## Ga2SnO4 in Ama2, electrons
r²SCAN+SOC results
Seebeck coefficient at 900 K and a carrier concentration of 1e+18 cm⁻³: -746 μV/K
Seebeck coefficient at 900 K and a carrier concentration of 1e+19 cm⁻³: -548 μV/K
Seebeck coefficient at 900 K and a carrier concentration of 1e+20 cm⁻³: -351 μV/K
Seebeck coefficient at 900 K and a carrier concentration of 1e+21 cm⁻³: -161 μV/K

## monoclinic Sb4Te3Se3 in Cm, monoclinic, holes
HSE06+SOC results
Seebeck coefficient at 900 K and a carrier concentration of 1e+18 cm⁻³: 42 μV/K
Seebeck coefficient at 900 K and a carrier concentration of 1e+19 cm⁻³: 165 μV/K
Seebeck coefficient at 900 K and a carrier concentration of 1e+20 cm⁻³: 210 μV/K
Seebeck coefficient at 900 K and a carrier concentration of 1e+21 cm⁻³: 78 μV/K

## orthorhombic gallium(III) arsenate in C2221, orthorhombic, electrons
HSE06+SOC results
Seebeck coefficient at 900 K and a carrier concentration of 1e+18 cm⁻³: -537 μV/K
Seebeck coefficient at 900 K and a carrier concentration of 1e+19 cm⁻³: -340 μV/K
Seebeck coefficient at 900 K and a carrier concentration of 1e+20 cm⁻³: -158 μV/K

## WMo3Te6Se2 in P-6m2, holes
r²SCAN+SOC results
remark: The undoped crystal's own electrons and holes change the coefficient by 10 μV/K or more up to 10¹⁹ per cm³ at 600 K and up to 10²⁰ at 900 K, and the second set's often at heavier doping and lower temperature too. Those values, of which some even have their sign reversed, hang on the gap, and on giving electrons and holes the same relaxation time. r2SCAN usually makes a gap too narrow
Seebeck coefficient at 900 K and a carrier concentration of 1e+18 cm⁻³: -130 μV/K
Seebeck coefficient at 900 K and a carrier concentration of 1e+19 cm⁻³: -17 μV/K
Seebeck coefficient at 900 K and a carrier concentration of 1e+20 cm⁻³: 292 μV/K
Seebeck coefficient at 900 K and a carrier concentration of 1e+21 cm⁻³: 161 μV/K

## Na3SbS4 in I-43m, electrons
r²SCAN+SOC results
Seebeck coefficient at 900 K and a carrier concentration of 1e+18 cm⁻³: -714 μV/K
Seebeck coefficient at 900 K and a carrier concentration of 1e+19 cm⁻³: -516 μV/K
Seebeck coefficient at 900 K and a carrier concentration of 1e+20 cm⁻³: -321 μV/K
Seebeck coefficient at 900 K and a carrier concentration of 1e+21 cm⁻³: -142 μV/K

## AuAlTe2 in Ibam, electrons
r²SCAN+SOC results
Seebeck coefficient at 900 K and a carrier concentration of 1e+18 cm⁻³: -461 μV/K
Seebeck coefficient at 900 K and a carrier concentration of 1e+19 cm⁻³: -269 μV/K
Seebeck coefficient at 900 K and a carrier concentration of 1e+20 cm⁻³: -112 μV/K

## cubic scandium gallium fluoride ScGaF6 in Fm-3m, cubic, holes
HSE06+SOC results
Seebeck coefficient at 900 K and a carrier concentration of 1e+18 cm⁻³: 894 μV/K
Seebeck coefficient at 900 K and a carrier concentration of 1e+19 cm⁻³: 696 μV/K
Seebeck coefficient at 900 K and a carrier concentration of 1e+20 cm⁻³: 498 μV/K
Seebeck coefficient at 900 K and a carrier concentration of 1e+21 cm⁻³: 299 μV/K

## orthorhombic barium gallium fluoride BaGaF5 in P212121, orthorhombic, holes
r²SCAN+SOC results
remark: The holes are so heavy that they may hop rather than move in bands, which the calculation assumes
Seebeck coefficient at 900 K and a carrier concentration of 1e+18 cm⁻³: 914 μV/K
Seebeck coefficient at 900 K and a carrier concentration of 1e+19 cm⁻³: 716 μV/K
Seebeck coefficient at 900 K and a carrier concentration of 1e+20 cm⁻³: 517 μV/K
Seebeck coefficient at 900 K and a carrier concentration of 1e+21 cm⁻³: 319 μV/K

## cubic Mg6Bi2AsN in Fm-3m, cubic, holes
HSE06+SOC results
Seebeck coefficient at 900 K and a carrier concentration of 1e+18 cm⁻³: -16 μV/K
Seebeck coefficient at 900 K and a carrier concentration of 1e+19 cm⁻³: 350 μV/K
Seebeck coefficient at 900 K and a carrier concentration of 1e+20 cm⁻³: 219 μV/K
Seebeck coefficient at 900 K and a carrier concentration of 1e+21 cm⁻³: 116 μV/K

## monoclinic Sb2F7 in P21/m, monoclinic, electrons
r²SCAN+SOC results
Seebeck coefficient at 900 K and a carrier concentration of 1e+18 cm⁻³: -750 μV/K
Seebeck coefficient at 900 K and a carrier concentration of 1e+19 cm⁻³: -551 μV/K
Seebeck coefficient at 900 K and a carrier concentration of 1e+20 cm⁻³: -353 μV/K
Seebeck coefficient at 900 K and a carrier concentration of 1e+21 cm⁻³: -151 μV/K

## monoclinic Li3(TeO3)(OH) in P21/m, monoclinic, holes
HSE06+SOC results
Seebeck coefficient at 900 K and a carrier concentration of 1e+18 cm⁻³: 776 μV/K
Seebeck coefficient at 900 K and a carrier concentration of 1e+19 cm⁻³: 578 μV/K
Seebeck coefficient at 900 K and a carrier concentration of 1e+20 cm⁻³: 380 μV/K
Seebeck coefficient at 900 K and a carrier concentration of 1e+21 cm⁻³: 188 μV/K

## alpha-trilithium hexahydroaluminate, electrons
HSE06+SOC results
Seebeck coefficient at 900 K and a carrier concentration of 1e+18 cm⁻³: -783 μV/K
Seebeck coefficient at 900 K and a carrier concentration of 1e+19 cm⁻³: -585 μV/K
Seebeck coefficient at 900 K and a carrier concentration of 1e+20 cm⁻³: -387 μV/K
Seebeck coefficient at 900 K and a carrier concentration of 1e+21 cm⁻³: -192 μV/K

## chalcopyrite ZnSnN2 in I-42d, holes
r²SCAN+SOC results
remark: The undoped crystal's own electrons and holes change the coefficient by 10 μV/K or more up to 10¹⁹ per cm³ at 600 K and up to 10²⁰ at 900 K, and the second set's often at heavier doping and lower temperature too. Those values, of which some even have their sign reversed, hang on the gap, and on giving electrons and holes the same relaxation time. r2SCAN usually makes a gap too narrow. HSE06 gives these bands a gap of 1.18 eV
Seebeck coefficient at 900 K and a carrier concentration of 1e+18 cm⁻³: -126 μV/K
Seebeck coefficient at 900 K and a carrier concentration of 1e+19 cm⁻³: 150 μV/K
Seebeck coefficient at 900 K and a carrier concentration of 1e+20 cm⁻³: 368 μV/K
Seebeck coefficient at 900 K and a carrier concentration of 1e+21 cm⁻³: 190 μV/K

## trigonal barium calcium sulfide Ba2CaS3 in P-3m1, trigonal, holes
HSE06+SOC results
Seebeck coefficient at 900 K and a carrier concentration of 1e+18 cm⁻³: 742 μV/K
Seebeck coefficient at 900 K and a carrier concentration of 1e+19 cm⁻³: 544 μV/K
Seebeck coefficient at 900 K and a carrier concentration of 1e+20 cm⁻³: 350 μV/K
Seebeck coefficient at 900 K and a carrier concentration of 1e+21 cm⁻³: 178 μV/K

## AgCd2AlS4 in I-42m, holes
HSE06+SOC results
Seebeck coefficient at 900 K and a carrier concentration of 1e+18 cm⁻³: 820 μV/K
Seebeck coefficient at 900 K and a carrier concentration of 1e+19 cm⁻³: 622 μV/K
Seebeck coefficient at 900 K and a carrier concentration of 1e+20 cm⁻³: 423 μV/K
Seebeck coefficient at 900 K and a carrier concentration of 1e+21 cm⁻³: 223 μV/K

## BeZnSn2As4 in I-4, holes
r²SCAN+SOC results
remark: The undoped crystal's own electrons and holes change the coefficient by 10 μV/K or more up to 10¹⁸ per cm³ at 900 K, and the second set's often at heavier doping and lower temperature too. Those values hang on the gap, and on giving electrons and holes the same relaxation time. r2SCAN usually makes a gap too narrow. HSE06 gives these bands a gap of 1.09 eV
Seebeck coefficient at 900 K and a carrier concentration of 1e+18 cm⁻³: 363 μV/K
Seebeck coefficient at 900 K and a carrier concentration of 1e+19 cm⁻³: 417 μV/K
Seebeck coefficient at 900 K and a carrier concentration of 1e+20 cm⁻³: 237 μV/K
Seebeck coefficient at 900 K and a carrier concentration of 1e+21 cm⁻³: 103 μV/K

## orthorhombic lead tin sulfide PbSnS3 in Pnma, orthorhombic, electrons
r²SCAN+SOC results
remark: The undoped crystal's own electrons and holes change the coefficient by 10 μV/K or more up to 10¹⁸ per cm³ at 900 K, and the second set's often at heavier doping and lower temperature too. Those values hang on the gap, and on giving electrons and holes the same relaxation time. r2SCAN usually makes a gap too narrow. HSE06 gives these bands a gap of 1.56 eV
Seebeck coefficient at 900 K and a carrier concentration of 1e+18 cm⁻³: -683 μV/K
Seebeck coefficient at 900 K and a carrier concentration of 1e+19 cm⁻³: -510 μV/K
Seebeck coefficient at 900 K and a carrier concentration of 1e+20 cm⁻³: -313 μV/K
Seebeck coefficient at 900 K and a carrier concentration of 1e+21 cm⁻³: -120 μV/K

## elpasolite Cs2KYF6, electrons
r²SCAN+SOC results
Seebeck coefficient at 900 K and a carrier concentration of 1e+18 cm⁻³: -543 μV/K
Seebeck coefficient at 900 K and a carrier concentration of 1e+19 cm⁻³: -346 μV/K
Seebeck coefficient at 900 K and a carrier concentration of 1e+20 cm⁻³: -162 μV/K

## BaTaF7 in P21/m, electrons
r²SCAN+SOC results
remark: The electrons are so heavy that they may hop rather than move in bands, which the calculation assumes
Seebeck coefficient at 900 K and a carrier concentration of 1e+18 cm⁻³: -845 μV/K
Seebeck coefficient at 900 K and a carrier concentration of 1e+19 cm⁻³: -647 μV/K
Seebeck coefficient at 900 K and a carrier concentration of 1e+20 cm⁻³: -448 μV/K
Seebeck coefficient at 900 K and a carrier concentration of 1e+21 cm⁻³: -248 μV/K

## Ba2LaAg5S6 in C2/m, holes
HSE06+SOC results
Seebeck coefficient at 900 K and a carrier concentration of 1e+18 cm⁻³: 696 μV/K
Seebeck coefficient at 900 K and a carrier concentration of 1e+19 cm⁻³: 498 μV/K
Seebeck coefficient at 900 K and a carrier concentration of 1e+20 cm⁻³: 305 μV/K
Seebeck coefficient at 900 K and a carrier concentration of 1e+21 cm⁻³: 143 μV/K

## tetragonal strontium calcium oxide SrCaO2 in P4/mmm, tetragonal, electrons
r²SCAN+SOC results
Seebeck coefficient at 900 K and a carrier concentration of 1e+18 cm⁻³: -669 μV/K
Seebeck coefficient at 900 K and a carrier concentration of 1e+19 cm⁻³: -471 μV/K
Seebeck coefficient at 900 K and a carrier concentration of 1e+20 cm⁻³: -277 μV/K
Seebeck coefficient at 900 K and a carrier concentration of 1e+21 cm⁻³: -108 μV/K

## gamma-Bi2MoO6, electrons
r²SCAN+SOC results
Seebeck coefficient at 900 K and a carrier concentration of 1e+18 cm⁻³: -733 μV/K
Seebeck coefficient at 900 K and a carrier concentration of 1e+19 cm⁻³: -535 μV/K
Seebeck coefficient at 900 K and a carrier concentration of 1e+20 cm⁻³: -337 μV/K
Seebeck coefficient at 900 K and a carrier concentration of 1e+21 cm⁻³: -145 μV/K

## orthorhombic lanthanum scandium sulfide LaScS3 in Pnma, orthorhombic, holes
r²SCAN+SOC results
Seebeck coefficient at 900 K and a carrier concentration of 1e+18 cm⁻³: 643 μV/K
Seebeck coefficient at 900 K and a carrier concentration of 1e+19 cm⁻³: 446 μV/K
Seebeck coefficient at 900 K and a carrier concentration of 1e+20 cm⁻³: 262 μV/K
Seebeck coefficient at 900 K and a carrier concentration of 1e+21 cm⁻³: 123 μV/K

## CuGaSnSe4 in I-4, electrons
r²SCAN+SOC results
remark: The undoped crystal's own electrons and holes change the coefficient by 10 μV/K or more up to 10¹⁸ per cm³ at 900 K, and the second set's often at heavier doping and lower temperature too. Those values hang on the gap, and on giving electrons and holes the same relaxation time. r2SCAN usually makes a gap too narrow. HSE06 gives these bands a gap of 1.31 eV
Seebeck coefficient at 900 K and a carrier concentration of 1e+18 cm⁻³: -374 μV/K
Seebeck coefficient at 900 K and a carrier concentration of 1e+19 cm⁻³: -285 μV/K
Seebeck coefficient at 900 K and a carrier concentration of 1e+20 cm⁻³: -174 μV/K
Seebeck coefficient at 900 K and a carrier concentration of 1e+21 cm⁻³: -99 μV/K

## triclinic barium bismuth oxide Ba2BiO4 in P1, triclinic, holes
r²SCAN+SOC results
remark: The undoped crystal's own electrons and holes change the coefficient by 10 μV/K or more up to 10¹⁹ per cm³ at 300 K, up to 10²⁰ at 600 K and up to 10²⁰ at 900 K, and the second set's often at heavier doping and lower temperature too. Those values, of which some even have their sign reversed, hang on the gap, and on giving electrons and holes the same relaxation time. r2SCAN usually makes a gap too narrow. HSE06 gives these bands a gap of 0.59 eV
Seebeck coefficient at 900 K and a carrier concentration of 1e+18 cm⁻³: -95 μV/K
Seebeck coefficient at 900 K and a carrier concentration of 1e+19 cm⁻³: -76 μV/K
Seebeck coefficient at 900 K and a carrier concentration of 1e+20 cm⁻³: 92 μV/K
Seebeck coefficient at 900 K and a carrier concentration of 1e+21 cm⁻³: 62 μV/K

## orthorhombic yttrium copper oxide YCuO3 in Pbcm, orthorhombic, electrons
r²SCAN+SOC results
remark: The undoped crystal's own electrons and holes change the coefficient by 10 μV/K or more up to 10¹⁸ per cm³ at 900 K, and the second set's often at heavier doping and lower temperature too. Those values hang on the gap, and on giving electrons and holes the same relaxation time. r2SCAN usually makes a gap too narrow. HSE06 gives these bands a gap of 2.53 eV
Seebeck coefficient at 900 K and a carrier concentration of 1e+18 cm⁻³: -687 μV/K
Seebeck coefficient at 900 K and a carrier concentration of 1e+19 cm⁻³: -671 μV/K
Seebeck coefficient at 900 K and a carrier concentration of 1e+20 cm⁻³: -475 μV/K
Seebeck coefficient at 900 K and a carrier concentration of 1e+21 cm⁻³: -277 μV/K

## chalcopyrite CuBS2, electrons
HSE06+SOC results
Seebeck coefficient at 900 K and a carrier concentration of 1e+18 cm⁻³: -560 μV/K
Seebeck coefficient at 900 K and a carrier concentration of 1e+19 cm⁻³: -365 μV/K
Seebeck coefficient at 900 K and a carrier concentration of 1e+20 cm⁻³: -199 μV/K
Seebeck coefficient at 900 K and a carrier concentration of 1e+21 cm⁻³: -99 μV/K

## ThNiSn in F-43m, holes
HSE06+SOC results
Seebeck coefficient at 900 K and a carrier concentration of 1e+18 cm⁻³: -25 μV/K
Seebeck coefficient at 900 K and a carrier concentration of 1e+19 cm⁻³: 5 μV/K
Seebeck coefficient at 900 K and a carrier concentration of 1e+20 cm⁻³: 161 μV/K
Seebeck coefficient at 900 K and a carrier concentration of 1e+21 cm⁻³: 116 μV/K

## Y2Ti2O5S2 in I4/mmm, holes
HSE06+SOC results
Seebeck coefficient at 900 K and a carrier concentration of 1e+18 cm⁻³: 689 μV/K
Seebeck coefficient at 900 K and a carrier concentration of 1e+19 cm⁻³: 492 μV/K
Seebeck coefficient at 900 K and a carrier concentration of 1e+20 cm⁻³: 301 μV/K
Seebeck coefficient at 900 K and a carrier concentration of 1e+21 cm⁻³: 156 μV/K

## monoclinic lead titanium oxide Pb2Ti3O8 in C2/m, monoclinic, holes
r²SCAN+SOC results
Seebeck coefficient at 900 K and a carrier concentration of 1e+18 cm⁻³: 612 μV/K
Seebeck coefficient at 900 K and a carrier concentration of 1e+19 cm⁻³: 415 μV/K
Seebeck coefficient at 900 K and a carrier concentration of 1e+20 cm⁻³: 224 μV/K
Seebeck coefficient at 900 K and a carrier concentration of 1e+21 cm⁻³: 80 μV/K

## monoclinic Cd2Ge2AsP3 in C2, monoclinic, holes
r²SCAN+SOC results
remark: The undoped crystal's own electrons and holes change the coefficient by 10 μV/K or more up to 10¹⁸ per cm³ at 900 K, and the second set's often at heavier doping and lower temperature too. Those values hang on the gap, and on giving electrons and holes the same relaxation time. r2SCAN usually makes a gap too narrow. HSE06 gives these bands a gap of 1.34 eV
Seebeck coefficient at 900 K and a carrier concentration of 1e+18 cm⁻³: 629 μV/K
Seebeck coefficient at 900 K and a carrier concentration of 1e+19 cm⁻³: 447 μV/K
Seebeck coefficient at 900 K and a carrier concentration of 1e+20 cm⁻³: 266 μV/K
Seebeck coefficient at 900 K and a carrier concentration of 1e+21 cm⁻³: 125 μV/K

## monoclinic KSbP2S6 in P21, monoclinic, holes
r²SCAN+SOC results
Seebeck coefficient at 900 K and a carrier concentration of 1e+18 cm⁻³: 770 μV/K
Seebeck coefficient at 900 K and a carrier concentration of 1e+19 cm⁻³: 572 μV/K
Seebeck coefficient at 900 K and a carrier concentration of 1e+20 cm⁻³: 375 μV/K
Seebeck coefficient at 900 K and a carrier concentration of 1e+21 cm⁻³: 187 μV/K